amorphous InGaZnO4, O atom (neighbours Ga at 1.96 Å (which has 5 O), Zn at 1.97 Å (4 O), In at 2.11 Å (6 O), In at 2.23 Å (6 O)), defect-free, quenched sample 2, 1 eV broadening, energy scale calibrated to ZnO's measured peak by LAK with a full core hole on r2SCAN geometries (remark: such values missed their lab check; a learned potential made the glass) => onset of the O K-edge absorption (where the cross-section reaches 0.25 Mb) 532.30 eV, centroid of the O K-edge absorption (over 528 to 548 eV) 538.58 eV, peak energy of the O K-edge absorption (1st of 3 peaks) 534.5 eV, peak energy of the O K-edge absorption (2nd of 3 peaks) 538.7 eV, peak energy of the O K-edge absorption (3rd of 3 peaks) 541.4 eV